Calculated properties

HSE06 gives the (001) surface of IrBiTe (P213) (9.8 Å film) (remark: doubtful: it includes the strain energy of another functional's geometry) a surface energy σ of 0.91 J m⁻².